DFT results

Crystal & Space group & System & Functional & Electron affinity (EA) [eV] \\
\hline
In4AlP2Sb3 & Cm & (010) surface, 8.7 Å film & PBEsol & 3.95 \\
Pb3Se2Te & P2/m & (110) surface, 3.8 Å film & PBEsol & 4.00 \\